First-principles data

transition-state theory on HSE06-D3(BJ)//r²SCAN+rVV10 predicts that the reaction OH* + AcOH → OAc* + H2O (AcOH = acetic acid) on amorphous SiO2 with 4.1 OH per nm² (1.45 nm² cell, gas at 10 Pa) (remark: r2SCAN+rVV10 missed its lab check on sticking probabilities; one patch of a glass that a learned potential made; the slab has a lower form) has a Arrhenius activation energy of the reaction from the adsorbed state (250 °C) of 1.07 eV, a log10 of the rate constant of the reaction from the adsorbed state in s⁻¹ (250 °C) of 1.9, a log10 of the reverse rate constant in s⁻¹ (250 °C) of 6.3 and a log10 of the reaction probability per collision (250 °C) of -6.1.